[r2SCAN] zirconium mononitride (ZrN) (space group Fm-3m), H at a vacancy trap on the Zr sublattice, H adjacent to 1 N: shortest hydrogen-nitrogen distance = 1.04 Å, H distance to the closest unrelaxed N site (occupied sites only) = 1.08 Å, off-centre distance of H from the nearest Zr vacancy site = 1.2 Å
[r2SCAN] TiAlN2 (space group I41/amd), H migration by the interstitial mechanism, at the highest saddle for diffusion in three dimensions, H next to 1 N and 1 Ti: shortest hydrogen-nitrogen distance = 1.35 Å, shortest hydrogen-titanium distance = 1.69 Å, shortest distance from H to any N site of the undistorted host lattice = 1.34 Å, H jump distance = 0.88 Å